Computed values

DFT-r2SCAN gives post-perovskite magnesium metagermanate (Cmcm) (+2.25% uniaxial strain along [010], other dimensions held) a mean distance to the nearest neighbour of 1.937 Å, a shortest distance from O to its first shell of neighbours of 1.906 Å and a longest distance from O to its first shell of neighbours of 2.044 Å.
DFT-HSE06 predicts that ZrGaAl2 (I4/mmm) has an elastic constant C13 of 43.04 GPa, an elastic constant C33 of 221.1 GPa, an elastic constant C44 of 92.73 GPa, a Poisson's ratio (Hill average) of 0.183, a longitudinal speed of sound in a polycrystal of 6.684 km/s and a transverse speed of sound in a polycrystal of 4.164 km/s.
r²SCAN+rVV10 predicts that rhombohedral Zn7S4Te3 (R3m) (remark: doubtful: it includes the strain energy of another functional's geometry) has an energy of formation of -0.7 eV per atom.
MACE-MPA-0 (machine-learned potential) predicts that tetragonal CaMgGe2Al (I-4m2) has a volume of 21 Å³ per atom.